WC gives the Pt-Ti compound PtTi2 [#225] an electronic density of states near the Fermi level (within about 0.2 eV) of 1.016 states/eV per atom.